formula; method; atomic volume [Å³/atom]
β′-Mg9Si5; r2SCAN meta-GGA; 19.4